Calculations on the protolytic ligand substitution of AlCl3(g) with CH3C(O)OH(g) that produces Al(CH3C(O)O)Cl2(g) and releases HCl(g) with ωB97X-D3(BJ) yield a new Al–O bond length in the first product of 1.87 Å, a Mayer's bond order for the new aluminum-oxygen bond in the first-listed product of 1.37, a net atomic charge of Al in the first product by Hirshfeld partitioning of 0.52 e, a distance between the newly bonded H and Cl atoms in the second product of 1.28 Å and a Mayer bond order of the second product's new hydrogen–chlorine bond of 0.99.